First-principles data

compound  space group  case  method  Np isomer shift relative to NpAl2 [mm/s]
NpSn2Cl8  C2/m  237Np Mössbauer spectrum  r²SCAN+rVV10  -4